fluorite-type PtSn2 in Fm-3m by HSE03 (remark: without LO-TO splitting) → highest zone-center phonon 144 cm-1
LiZnGe in No. 216 by r²SCAN → lowest optical phonon at the zone centre (negative if imaginary) 100.3 cm⁻¹
Ga$_2$Al$_2$AsSb$_3$ in No. 156 by BLYP → volume 30.3 Å³/atom
GeSc$_2$STe$_3$ in No. 160, ε$_{biax}$ = -0.5% in the (0001) plane by HSE → density of states within about 0.2 eV of the Fermi level 0.204 states/eV per atom
MgZr$_3$N in No. 47 by HSE → formation energy -0.77 eV/atom
Cd$_3$BeSeTe$_3$ in No. 25 by GGA-PBEsol → bulk modulus 48 GPa
InGaSSe in No. 156, ε$_{biax}$ = -1.5% in the (0001) plane by rev-vdW-DF2 → volume 25.2 Å³/atom
Nb$_2$B in No. 166 by PBEsol+DMFT → calculated band gap 0.00 eV